DFT results

formula  space group  experiment  theory  result
trigonal AlMoReO8  P3m1, no. 156  -  LDA  mass density 4.72 g/cc
tetragonal SrTiO3  I4/mcm  SrTiO3 (cubic, Pm-3m): density 5.1 g/cm³ (298 K)  r2SCAN  mass density 5.11 g/cc; energy above the convex hull of competing phases -47 meV per atom; cohesive energy (E_coh) 6.45 eV/atom